| Formula | Symmetry | Theory | Maximum local magnetic moment [μB] | μ0M [T] | Energy change from FM to the most stable non-FM ordering [meV per magnetic atom] | expt. |
|---|---|---|---|---|---|---|
| MgMn2O4 | #88 | r2SCAN+U | 3.33 | 0.00 | -13.2 | MgMn2O4 (phase not stated): saturation moment per atom = 0.029 μB (4.2 K, approximate) |
| SrNi3O6 | #63 | r2SCAN+rVV10 | 1.59 | 0.00 | -7 | - |
| Tl2CoVCl6 | Fm-3m | r2SCAN+U | 2.68 | 0.29 | 5 | - |
| K2V7O11 | #5 | r2SCAN+U | 1.87 | 0.00 | -65 | - |